Computed values

crystal	case	functional	result
gaseous Zr(OMe)4(SMe2)⁺	doublet, cation of: (dimethyl sulfide)tetramethoxozirconium	ωB97X-D3(BJ)	distance from the Zr centre to the nearest ligand O atom 1.906 angstrom; longest Zr(center)–O(ligand) distance 2.048 angstrom; d(Zr–S) 3.830 angstrom; minimum O-Zr-O angle 103 degrees; maximum O-Zr-O angle 115 degrees; min ∠O-Zr-S 31 degrees
gaseous Zr(OMe)3(OSiMe3)⁺	doublet, cation of: trimethoxo(trimethylsiloxo)zirconium	ωB97X-D3(BJ)	distance from the Zr centre to the nearest ligand O atom 1.898 angstrom; longest Zr(center)–O(ligand) distance 2.062 angstrom; minimum O-Zr-O angle 101 degrees; maximum O-Zr-O angle 113 degrees
gaseous Zr(OMe)4(NCMe)⁺	doublet, cation of: (acetonitrile)tetramethoxozirconium	ωB97X-D3(BJ)	distance from the Zr centre to the nearest ligand O atom 1.899 angstrom; longest Zr(center)–O(ligand) distance 2.298 angstrom; d(Zr–N) 2.318 angstrom; min ∠N-Zr-O 93 degrees; largest N–Zr–O bond angle 176 degrees; minimum O-Zr-O angle 83 degrees